Computed values

Formula  Symmetry  System  Theory  Remark  Result
isolated system of one neutral silicon atom and one neutral copper atom  -  lowest electronic state found, relative to the separate atoms  scalar-relativistic PBE0  not checked against measurements  interatomic potential energy U(r) at r = 1.1 Å 33.47 eV; interatomic potential energy U(r) at r = 1.2 Å 20.91 eV; interatomic potential energy U(r) at r = 1.3 Å 12.93 eV; interatomic potential energy U(r) at r = 1.4 Å 7.690 eV; interatomic potential energy U(r) at r = 1.5 Å 4.205 eV; interatomic potential energy U(r) at r = 1.6 Å 1.722 eV
P-4m2 phase of Si₃Ge in which nitrogen substitutes for 12.5% of the germanium atoms (1.5×10²¹ dopants per cm³)  -  ordered alloy, periodic array of neutral dopants, at the undoped r2SCAN lattice, site symmetry m  r2SCAN  not checked against measurements; another form is close in energy, and other methods may prefer it  average N nearest-neighbor distance 2.169 angstrom; minimum nearest-neighbor bond length d_min of N 1.854 angstrom; maximum nearest-neighbour distance of N 3.108 angstrom; off-site displacement of the nitrogen atom 0.57 angstrom; mag. moment/dopant 1 Bohr magnetons; mean nearest-neighbour distance at the substitution site in the pristine host 2.396 angstrom
L12 Pt₃Ag  Pm3̄m  -  r²SCAN with spin–orbit coupling  not checked against measurements  spin-summed Fermi surface area 40.4 Å⁻²; Fermi velocity averaged over the Fermi surface 4.71 ×10⁵ m/s; DOS at EF 0.934 states/(eV atom)
amorphous phase of In-Ga-Zn-O with 2:2:1 cation stoichiometry  -  In atom (bonded to 5 O at 2.08 to 2.28 Å), defect-free, quenched sample 1  LAK on r²SCAN geometries  such values missed their lab check, which had only other elements; a learned potential made the glass  ¹¹⁵In quadrupolar coupling constant C_Q -248 MHz
gaseous Sc(SiMe3)Cl2  -  name: dichloro(trimethylsilyl)scandium  r²SCAN-D4//ωB97X-D3(BJ)  not checked against measurements  VIE 7.83 eV; adiabatic ionization potential with rearrangement of the cation 6.90 eV; vertical electron affinity EA_v 1.39 eV; adiabatic electron affinity EA_ad 1.69 eV; vertical detachment energy of the anion 1.91 eV
cubic diamond (C)  -  Zn on a lattice site (ZnC)  DD-RSH-CAM  -  trap level Et − Ev (+/0) 1.25 eV; trap depth Ec − Et (+/0) 4.31 eV; trap level Et − Ev (0/-) 2.14 eV; trap depth Ec − Et (0/-) 3.42 eV; trap level Et − Ev (-/2-) 3.20 eV; trap depth Ec − Et (-/2-) 2.36 eV
InGaZnO₄  P2/m  Zn-site Mg paired with O-site F (MgZn–FO), Ga and Zn ordered in rows, charge +1, on the O site with 1 Zn at 1.98 Å and 3 In at 2.15 to 2.17 Å, atom: O with 2 Ga at 1.89 Å, 1 Mg at 1.95 Å and 1 Zn at 2.40 Å, 2.0 Å from the defect  r²SCAN ΔSCF  such values missed their lab check  O 1s core-level shift relative to the same site in the perfect crystal 0.24 eV; O 1s core-level shift with respect to the site-averaged pristine bulk value 0.51 eV; initial-state component of the oxygen 1s XPS chemical shift, referenced to the same crystallographic site in the defect-free host 0.05 eV; core-hole screening component of the oxygen 1s XPS chemical shift vs. the same crystallographic site in the defect-free crystal 0.19 eV
the gas-phase ligand exchange Co(CH2CHCH2)(CO)3 + Al(CH3)2Cl → CoCl(CO)3 + Al(CH2CHCH2)(CH3)2  -  -  collision-limit rate theory on PW6B95-D3(BJ)//ωB97X-D3(BJ)  not checked against measurements; no saddle was found, and the real rate may be far lower; needs a change of spin, so may be far slower  upper bound on log10(k∞/cm³ molecule⁻¹ s⁻¹) on the triplet surface at 100 °C -18.4; upper bound on log10(k∞/cm³ molecule⁻¹ s⁻¹) on the triplet surface at 200 °C -16.0; upper bound on log10(k∞/cm³ molecule⁻¹ s⁻¹) on the triplet surface at 300 °C -14.4; upper bound on log10(k∞/cm³ molecule⁻¹ s⁻¹) on the triplet surface at 400 °C -13.3
gallium zinc oxide (amorphous, 1 Ga per 1 Zn)  -  O atom (bonded to 2 Ga and 2 Zn at 1.92 to 2.21 Å), defect-free, quenched sample 1  HSE06 on r²SCAN geometries  such values missed their lab check; a learned potential made the glass  ¹⁷O quadrupole coupling C_Q (eQV_zz/h) -2.81 MHz
a single Ti adatom on bare Si(100), with buckled dimers (p(2×2))  -  unreacted with the surface  PBEsol  the same calculation in r2SCAN+rVV10 missed its lab check  adatom binding energy Eb, free-atom reference (positive = bound) 5.98 eV
the gas-phase dissociative electron attachment e⁻ + AsCl2Br → AsCl2 + Br⁻  -  -  PBE0-D3(BJ)//ωB97X-D3(BJ)  not checked against measurements  minimum energy thermochemically required for the reaction at 0 K -0.65 eV
Hf₃Ni₂Si₃  Cmcm  r2SCAN structure, axes a < b < c  r²SCAN with spin–orbit coupling  -  ballistic conductance per unit area across the (001) plane 0.420 ×10¹⁵ S/m²; ballistic conductance per unit area across the (100) plane 0.310 ×10¹⁵ S/m²; ballistic conductance per unit area across the (010) plane 0.446 ×10¹⁵ S/m²; ballistic conductance per unit area across the (110) plane 0.340 ×10¹⁵ S/m²; ballistic conductance per unit area across the (101) plane 0.326 ×10¹⁵ S/m²; ballistic conductance per unit area across the (011) plane 0.436 ×10¹⁵ S/m²
Ag at the Σ3 (111)[1-10] symmetric tilt grain boundary in bcc Mo  -  one solute atom per 0.69 nm²  r2SCAN  only its sign was checked against measurements  Rice-Wang change in cleavage work per impurity atom (negative when embrittling), impurity left in place on cleavage -0.79 eV; ΔW_sep (solute at its as-cleaved surface site) -0.18 J m⁻²
Si(001)-(2×1):H surface, apart from the reacting sites  -  reaction SnH3* + H* → SnH2* + H2(g) (elimination from an adsorbed fragment; the group's H leaves with the other site's H) at neighbouring atoms of two dimers in one row (Ge-SnH3 and Ge-H), 2.36 nm² cell  transition-state theory on rev-vdW-DF2//r²SCAN+rVV10  not checked against measurements; a spin crossing wasn't calculated; its electronic state is in doubt  log10 k (k in s⁻¹) at 400 °C 2.9; log10 k (k in s⁻¹) at 600 °C 5.5; log10 k (k in s⁻¹) at 800 °C 7.1; log10 k (k in s⁻¹) at 1000 °C 8.2
Al(acac) adsorbed on Cu(111)  -  acac: acetylacetonate  RPBE//rev-vdW-DF2  the same calculation in rev-vdW-DF2 missed its lab check  formation energy (reference phases: Al(s), CH₄(g), H₂O(g), H₂(g)) 4.71 eV
polar orthorhombic (Pca21) Hf0.5Zr0.5O2 with Sc on 12.5% of the cation sites and Nb on 12.5% of the cation sites  -  stress-free, one quasi-random Hf12Zr12Sc4Nb4O64 cell, uniform polarization reversal with oxygen crossing the cation planes, through Pbcm  HSE06 on r²SCAN+rVV10 geometries  -  calculated band gap (at the transition state) 4.54 eV
reaction Al(N(CH3)2)(EtCp)* → Al(N(CH3)2)* + (EtCp)* on Al-terminated RuAl(100)  -  -  optB88-vdW//rev-vdW-DF2  this method puts whole depositions too far uphill  ΔEr (each adsorbed species calculated separately) 0.17 eV
α-cristobalite SiO₂ (101) with silanol number αOH = 4.9 nm⁻² (single silanols)  -  N atom (in C9H27N3Sn; bonded to 2 C and Sn) of reacted Sn(iPr)(NMe2)3 (turned into C9H27N3Sn (with H2 from the slab, on O)), coverage 0.61 per nm²  PBEsol ΔSCF on r²SCAN+rVV10 geometries  not checked against measurements; other products may be lower  core-level N 1s binding-energy shift (relative to N bonded to 2 C and Sn in gaseous Sn(iPr)(NMe2)3) 0.76 eV
β-Si₃N₄  -  Si-site As (AsSi), net spin 0 μB at charge +1 and 1 μB at charge 0  r2SCAN  one charge is never the lowest (negative U); this method missed its lab check  trap level Et − Ev (+/0) 2.90 eV; trap depth Ec − Et (+/0) 2.09 eV
gas-phase reaction Ru(C2H5)Cp(CO)2 + HOSiH2OSiH2OH → Ru(OSiH2OSiH2OH)Cp(CO)2 + C2H6  -  second reactant: a molecular model of a pair of neighbouring silanols; surface modeled: silica  transition-state theory with Eckart tunneling on r²SCAN-D4//ωB97X-D3(BJ)  not checked against measurements; a proton relay through the neighboring OH wasn't searched, and can be far lower; a lower saddle may exist  log10 of the high-pressure-limit rate constant (cm³ molecule⁻¹ s⁻¹) at 100 °C -35.9; log10 of the high-pressure-limit rate constant (cm³ molecule⁻¹ s⁻¹) at 200 °C -31.9; log10 of the high-pressure-limit rate constant (cm³ molecule⁻¹ s⁻¹) at 300 °C -29.2; log10 of the high-pressure-limit rate constant (cm³ molecule⁻¹ s⁻¹) at 400 °C -27.4
gas-phase ion-pair formation e⁻ + 4-CF3C6H4NH2 → C6H6N⁺ (SMILES Nc1cc[c]cc1) + CF3⁻ + e⁻  -  parent molecule: 4-(trifluoromethyl)aniline  PBE0-D3(BJ)//ωB97X-D3(BJ)  not checked against measurements  minimum energy thermochemically required for the reaction at 0 K 10.69 eV
amorphous Ga-Zn oxide (Ga:Zn = 5:1)  -  O atom (neighbours Ga at 1.84 Å (which has 5 O), Zn at 1.87 Å (4 O), Ga at 1.87 Å (5 O); 2.74 Å from the defect) at an O vacancy holding one H (charge +1; as H on metal; the missing O was bonded to 3 Ga; nearest metals Ga at 1.8 Å, Ga at 2.0 Å, Ga at 2.0 Å, Zn at 3.2 Å and Ga at 3.4 Å)  HSE06 on r²SCAN geometries  such values missed their lab check; a learned potential made the glass; includes a lasting rearrangement of the glass  ¹⁷O quadrupole coupling C_Q (eQV_zz/h) 4.05 MHz; asymmetry parameter of the nuclear quadrupole interaction 0.37
3R-MoS2  R3m  F on S's site, on the 3a site with 3 Mo neighbours at a mean 2.40 Å  r²SCAN+rVV10  the spin is unsure  no. of unpaired e⁻ (charge +1) 0.0; no. of unpaired e⁻ (charge 0) 1; μ_F in the PAW sphere at defect charge state q = 0 0.05 Bohr magnetons
Cl on the Ni site at the (011) twin boundary in MnP-type NiSi  -  1.51 solute atoms per nm²  LAK + Landauer transport  the same calculation in r2SCAN missed its lab check on pure metals' clean boundaries; may not be converged  added area-specific resistance vs. the undoped boundary 0.36 fΩ m²; resistance–area product (RA) 2.25 fΩ m²; average reflection probability R 55.7 %; G/A (Landauer) 0.2478 ×10¹⁵ S/m²